{"compound": "hafnium zirconate", "space_group": "Pc, monoclinic", "system": "Ga-for-Hf substitution, total magnetic moment 2 μB for q = +1 and 1 μB for q = 0, metastable configuration at q = 0", "method": "DD-r2SCAN", "remark": "the same atoms are lower as another defect; from an extrapolated curve; such values missed their lab check", "Franck–Condon energy EFC in final charge state +1, from the ground-state geometry of initial charge state 0 [eV]": 1.28, "HR factor, q = +1, starting at the q = 0 geometry": 40}
{"compound": "coincidence interface of Cu(111) with Ru(0001)", "system": "surface cell ratio 13:12, misorientation 16.1°, Ru strain ε1 = -2.7%, ε2 = -2.7%", "method": "r2SCAN+rVV10", "remark": "not checked against measurements; an idealized interface", "energy per unit area to cleave the Cu just behind its interfacial layer [J/m2]": 3.85}
{"compound": "CFC(O)O adsorbed on the Ru (0001) facet", "method": "RPBE//rev-vdW-DF2", "remark": "the same calculation in rev-vdW-DF2 missed its lab check", "formation energy relative to H2O(g), CH4(g), HF(g) and H2(g) [eV]": 4.76}
{"compound": "gaseous SiH3OO", "system": "name: silylperoxyl radical", "method": "ωB97M-V//ωB97X-D3(BJ)", "remark": "not checked against measurements", "vertical ionization energy [eV]": 10.59, "electron affinity (vertical) [eV]": 1.12, "adiabatic electron affinity (AEA) for forming the rearranged anion [eV]": 2.59, "VDE of the rearranged anion [eV]": 3.89}
{"compound": "GaN (000-1) face covered with adsorbed hydrogen", "system": "reaction H(g) + H* → H2(g) (abstraction by a radical) at a surface N atom, H coverage of 3/4 monolayer, surface supercell of 1.05 nm²", "method": "RPBE//r2SCAN+rVV10", "remark": "not checked against measurements", "pre-reaction adsorption energy, negative when bound [eV]": 0.07, "reaction energy with both reactants and products at infinite separation [eV]": -0.03, "energy of the adsorbed products relative to the separated reactants, before desorption [eV]": -0.01, "energy needed to release the adsorbed product into the gas phase [eV]": -0.02}
{"compound": "a-SiO2 (4.1 OH/nm²)", "system": "band of the O-H stretch of hydrogen-bonded OH bonded to Si (the lower in wavenumber of 2 such; one mode per cell) at the reacting site after the step O-H* + O-Hf(C5H5)(NMe2)2* → (O)2Hf(C5H5)(NMe2)* + HNMe2 (earlier: HfCp(NMe2)3 binds at O-H and loses NMe2 as HNMe2), in-plane cell area of 1.5 nm²", "method": "DFT (PBEsol)", "remark": "not checked against measurements; one small patch, and a learned potential made the glass; the product may have lower forms", "absolute IR intensity A per cell (E-field perpendicular to the surface) [km/mol]": 210}
{"compound": "trimethyl(pyrrolidino)silane adsorbed on Si0.5Ge0.5(100)-(2×1), with one H on each dimer atom", "system": "0.82 intact molecules per nm²", "method": "HSE06-D3//r2SCAN+rVV10", "remark": "not checked against measurements; one random arrangement of the alloy", "adsorption energy (negative if bound) [eV]": -0.67}
{"compound": "polar orthorhombic ZrO2 (space group 29) with cation-site Be at 3.12% and compensating O vacancies on 1.56% of the O sublattice", "system": "zero pressure, single Zr31BeO63 SQS realization, uniform (no nucleation or domain walls) switching via Pbcm with through-plane O displacement past the cations", "method": "r2SCAN+rVV10", "remark": "this method missed its lab check; real films switch at far lower fields", "Ec,int from the path's maximum slope, forward direction [MV/cm]": 20.6, "ideal coercive field from the steepest point of the switching energy profile, backward [MV/cm]": 12.7}